vdW-DF2 run on Hf3Ti3Mo2Ga4 (C2/m) (remark: doubtful: it includes the strain energy of another functional's geometry) finished: mixing energy relative to Ti3MoGa2 and Hf3MoGa2 in the Cmmm structure = 23.80 meV per atom